DFT results

w-aluminium nitride, point defect W_{Al}, charge -1, spin 2, about Cs symmetry, nucleus: W with 4 N at 2.03 to 2.17 Å, part of the defect and with the most spin by HSE (remark: transition-metal guests' couplings missed their lab check; sensitive to the k-mesh; the orbital term is left out, and may be large; the isotropic part lacks core polarization; in a test radical the isotropic part was over 25% off the all-electron value) => anisotropic ¹⁸³W hyperfine coupling constant b (A∥ = a + 2b) -10.8 MHz
monoclinic hafnium(IV) oxide (P2_1/c), Lu_{Hf}-W_{Hf} pair, charge -1, spin 1, about C1 symmetry, nucleus: W with 7 O at 1.99 to 2.19 Å, part of the defect and with the most spin by r2SCAN on HSE06 geometries (remark: transition-metal guests' couplings missed their lab check; the orbital term is left out, and may be large; the isotropic part lacks core polarization; in a test radical the isotropic part was over 25% off the all-electron value) => anisotropic ¹⁸³W hyperfine coupling constant b (A∥ = a + 2b) 8.75 MHz